First-principles data

monoclinic ScTaAlAs (Pm) by PET-MAD-S 1.6 (machine-learned potential) -> shear modulus (Hill average) 62.55 GPa, Young's modulus (Hill average) 159.9 GPa, highest zone-centre vibration of the computed cell 386.8 cm⁻¹
tetragonal Sr2ZrTiO6 (P4/mmm), m/n superlattice, m = 1, n = 1 by PBEsol (remark: doubtful) -> hole mass (harmonic mean over directions) 1.342 m_e
hexagonal Hf2MoWN4 (P-6m2), m/n superlattice, m = 2, n = 2 by PBE -> formation energy -0.81 eV/atom
orthorhombic TaVCo6 (Cmme), m/n superlattice, m = 2, n = 2 by PBEsol -> mean distance from Ta to its 12 nearest neighbours 2.537 Å
vanadium disulfide, freestanding sheet, double layer, 180° relative rotation, S facing a hollow of the other layer by LDA -> net magnetic moment 0.00 μB/atom
trigonal HfMoCN (P3m1), m/n superlattice, m = 1, n = 1 by optB88-vdW -> density of states within about 0.4 eV of the Fermi level 0.678 states/eV per atom
cubic HfCd2 (Fd-3m) by PBEsol -> volume 20.2 Å³/atom
orthorhombic ZrTiSi2 (Pmn2_1) by PBEsol -> volume 15.9 Å³/atom